First-principles data

| formula | symmetry | functional | computed Eg [eV] |
|---|---|---|---|
| In4MgSc2Y | No. 166 | DFT (r2SCAN) | 0.00 |
| Fe2Li2O5Ti | No. 1 | r2SCAN+U | 1.55 |